Computed values

Compound & Symmetry & Method & Energy separation between the two highest valence bands [eV] \\
\hline
C5H9N9 & P21/m & r²SCAN+rVV10 & 0.00 \\
C7H5FO3 & P21/c & r²SCAN+rVV10 & 0.00 \\